Computed values

Q: What does r²SCAN give for the (010) surface of NiSi3P3 (P21) (ending in half a plane of Si over Si and 2 Si)?
A: The work function φ is 5.13 eV.

Task: estimate the r²SCAN result for the neutral La vacancy (V_La) in LaTaON2 (Fmmm) (La-rich conditions) (remark: Another defect let the crystal relax to a form that is 4 meV per atom lower, so the crystal is unstable at 0 K).
Answer: defect formation enthalpy ΔH_f 8.12 eV

Q: What does r²SCAN give for a random alloy of TiVGeC (P63/mmc)?
A: The ΔE_mix is 10.8 meV/atom, the interaction parameter Ω is 0.086 eV per shared site, the mass density is 6.11 g/cm³ and the relative volume deviation from Vegard's law is -0.3 %.

Task: estimate the r²SCAN result for the Ga–F complex (Ga_Zr–F_O) in monoclinic ZrO2 (P21/c).
Answer: lowest total energy found for defects 4.91 Å apart minus that of the nearest pair in the 0 charge state 0.35 eV and lowest total energy found for defects 5.02 Å apart minus that of the nearest pair in the 0 charge state 0.37 eV

Q: What does r2SCAN with HSE06 band edges give for Ru on Ta's site in Ta3N5 (Cmcm) (site 8f at 0 0.13 0.56, in equilibrium with the phases into which the crystal would decompose)?
A: The formation energy with the Fermi level at midgap is 4.33 eV.

Task: estimate the r²SCAN result for the (001) surface plane of BaGe2F6 (C2/c) (F-terminated, with F and F beneath, from the bulk band edges).
Answer: electron affinity (EA) 1.87 eV

Task: estimate the r2SCAN+rVV10 result for TcCl3 (R-3m).
Answer: energy cost of exfoliation per unit area (ΔE_exf) 12.5 meV Å⁻², exfoliation energy 47 meV/atom, depth of the monolayer valence band maximum below the vacuum level 7.04 eV and electron affinity E_EA of the free-standing monolayer 5.92 eV

Q: What does r²SCAN give for Ge and Te on each other's sites in ZrGeTe (P4/nmm) (charge: 0)?
A: The formation energy of a close antisite pair is 2.51 eV.

Task: estimate the r²SCAN result for the neutral W vacancy (V_W) in Y6WO12 (R-3) (W-rich conditions).
Answer: E_f (unrelaxed) 19.63 eV and total moment difference (final − initial) 0.0 Bohr magnetons

Task: estimate the HSE result for the Sb–Au complex (Sb_Si–Au_Si) in Si.
Answer: E_b for p-type limit, E_F = E_v (isolated defects minus complex) 0.05 eV, E_b for E_F = E_v + E_g/2 (isolated defects minus complex) 0.51 eV, E_b for n-type limit, E_F = E_c (isolated defects minus complex) 0.99 eV and E_b for neutral pair from neutral constituents (isolated defects minus complex) 1.08 eV

Q: What does r2SCAN with HSE06 band edges give for a Ga self-interstitial (Ga_i) in yttrium gallium garnet (Y3Ga5O12)?
A: The charge-state transition level (+/0) referenced to the VBM is 5.32 eV and the donor ionization energy (+/0) is 0.03 eV.

Q: What does r2SCAN+rVV10 with HSE06 band edges give for Cl-site O (O_Cl) in TaI2Cl3 (P-1) (2i, frac. coords. 0.1 0.78 0.61, atomic μ fixed by the host's decomposition phases)?
A: The formation energy with the Fermi level at midgap is 1.70 eV.

Task: estimate the r²SCAN result for the (001) surface plane of GdRhSi (Pnma) (Gd-terminated, with Si beneath).
Answer: work function φ 2.73 eV

Task: estimate the r2SCAN with HSE06 band edges result for an interstitial H atom (H_i) in tetragonal BaMoO4 (at the chemical potential limit most favorable to the defect) (remark: further charges may be stable).
Answer: formation energy with the Fermi level at midgap 0.77 eV

Task: estimate the HSE result for the Zr–C complex (Zr_Hf–C_O) in monoclinic HfO2 (P21/c).
Answer: E_b for (C_O-Zr_Hf) (q = +4) formed from C_O (q = +4) + Zr_Hf (q = 0) (isolated defects minus complex) 0.04 eV, E_b for (C_O-Zr_Hf) (q = +3) formed from C_O (q = +3) + Zr_Hf (q = 0) (isolated defects minus complex) 0.05 eV, E_b for (C_O-Zr_Hf) (q = +1) formed from C_O (q = +1) + Zr_Hf (q = 0) (isolated defects minus complex) 0.11 eV and E_b for (C_O-Zr_Hf) (q = -2) formed from C_O (q = -2) + Zr_Hf (q = 0) (isolated defects minus complex) 0.11 eV

Task: estimate the r2SCAN with HSE06 band edges result for F on S's site in YAg2GaS4 (P1) (site 1a at 0.88 0.36 0.27, in the growth that favours it most).
Answer: formation energy with the Fermi level at midgap 1.30 eV